Simulation summary

Q: What does sX-LDA give for BaSrBiAt (11-20) (R3m) (7.5 Å film) (remark: doubtful: it includes the strain energy of another functional's geometry)?
A: The E_surf is 0.55 J m⁻².

Q: What does PET-OMat-S (machine-learned potential) give for the (110) face of Zr-Au-Ga compound ZrAuGa (F-43m) (17.6 Å film)?
A: The E_surf is 1.68 J m⁻².

Task: estimate the PET-OMAD-S (machine-learned potential) result for the (110) face of W-Rh-Pt compound WRhPt (I4mm) (3.9 Å film).
Answer: E_surf 2.76 J m⁻²

Q: What does HISS give for the (010) face of Ru-Co-Ni compound Ru3Co2Ni2 (Cm) (3.9 Å film) (remark: doubtful: it includes the strain energy of another functional's geometry)?
A: The E_surf is 2.04 J m⁻².

Q: What does HSE06 give for the (0001) face of Sc-Pt-Zn-Ga compound ScPt2Zn2Ga2 (R-3m) (13.8 Å film) (remark: doubtful: it includes the strain energy of another functional's geometry)?
A: The E_surf is 1.28 J m⁻².

Task: estimate the HSE06 result for the (101) face of La-Y-Al compound LaY5Al4 (P4/mmm) (10.5 Å film) (remark: doubtful: it includes the strain energy of another functional's geometry).
Answer: E_surf 1.25 J m⁻²

Q: What does HSEsol give for the (010) surface of Sc2MnRh3 (Cmmm) (6.6 Å film) (remark: doubtful: it includes the strain energy of another functional's geometry)?
A: The E_surf is 2.17 J m⁻².

Task: estimate the GAM result for the (001) face of Pd-Cu-Zn compound Pd3CuZn (Cmcm) (8.1 Å film) (remark: doubtful: it includes the strain energy of another functional's geometry).
Answer: E_surf 1.23 J m⁻²

Q: What does rev-vdW-DF2 give for the (100) face of Ca-Au-Ga-Al compound CaAu2GaAl (P4/nmm) (4.3 Å film) (remark: doubtful: it includes the strain energy of another functional's geometry)?
A: The E_surf is 0.99 J m⁻².

Q: What does mBEEF give for the (10-10) face of Y-Ni-In-Sn compound Y3NiIn3Sn2 (P-62m) (6.5 Å film) (remark: doubtful: it includes the strain energy of another functional's geometry)?
A: The E_surf is 0.83 J m⁻².

Task: estimate the r²SCAN result for the (010) face of BaMgF4 (barium magnesium fluoride) (Cmc2_1) (21.9 Å film).
Answer: E_surf 0.37 J m⁻²

Q: What does HSE06 give for the (110) surface of BaCa2Mg (P4/mmm) (5.5 Å film) (remark: doubtful: it includes the strain energy of another functional's geometry)?
A: The E_surf is 0.40 J m⁻².

Task: estimate the PET-MAD-S 1.6 (machine-learned potential) result for GaAl4As3Sb2 (100) (I-4m2) (4.2 Å film).
Answer: E_surf 0.58 J m⁻²

Task: estimate the PET-MAD-S 1.6 (machine-learned potential) result for the (001) face of Ti-Au-Ga compound Ti6AuGa5 (Immm) (11.8 Å film).
Answer: E_surf 1.77 J m⁻²

Task: estimate the PET-OMat-S (machine-learned potential) result for the (110) surface of Ru2PtNiAl4 (P4/mmm) (4.3 Å film).
Answer: E_surf 1.86 J m⁻²

Q: What does HISS give for the (100) face of ZrTaSi (zirconium tantalum silicide) (P4/nmm) (5.7 Å film) (remark: doubtful: it includes the strain energy of another functional's geometry)?
A: The E_surf is 2.77 J m⁻².